DFT results

At the RPBE against the same mixture level, Nd₃ZrSb₅ (P6₃/mcm) (compare: mixture) shows a RPBE reaction energy for formation from the competing phases of 35 meV/atom. According to RPBE against the same mixture, TiGe₂ (Cmcm) (compare: mixture) has a RPBE reaction energy for formation from the competing phases of 23 meV/atom. At the RPBE against the same mixture level, TaNb₂O₃ (P4/mmm) (compare: mixture) shows a RPBE reaction energy for formation from the competing phases of -2 meV/atom. At the RPBE against the same mixture level, CaNiH₃ (Pm3̄m) (compare: mixture) shows a RPBE reaction energy for formation from the competing phases of -24 meV/atom. According to RPBE against the same mixture relaxed again, Li₃Cu₂SbO₆ (C2/c) (compare: mixture) has a RPBE reaction energy for formation from the competing phases of 38 meV/atom. At the RPBE against the same mixture level, CaBeGe (P4/nmm) (compare: mixture) shows a RPBE reaction energy for formation from the competing phases of 77 meV/atom. At the RPBE against the same mixture level, KNaCl2 (Imma) (compare: mixture) shows a RPBE reaction energy for formation from the competing phases of 34 meV/atom. According to RPBE against the same mixture, CdCN2 (R-3m) (compare: mixture) has a RPBE reaction energy for formation from the competing phases of 196 meV/atom. According to RPBE against the same mixture, BiSn₂Te₂ (R3m) (compare: mixture) has a RPBE reaction energy for formation from the competing phases of 167 meV/atom. According to RPBE against the same mixture, HfZr3 (Pm-3m) (compare: mixture) has a RPBE reaction energy for formation from the competing phases of 69 meV/atom. At the RPBE against the same mixture level, fluorite-type PtGa2 (Fm-3m) (compare: mixture) shows a RPBE reaction energy for formation from the competing phases of -28 meV/atom. At the RPBE against the same mixture level, LiAlS₄ (P2₁/c) (compare: mixture) shows a RPBE reaction energy for formation from the competing phases of 196 meV/atom.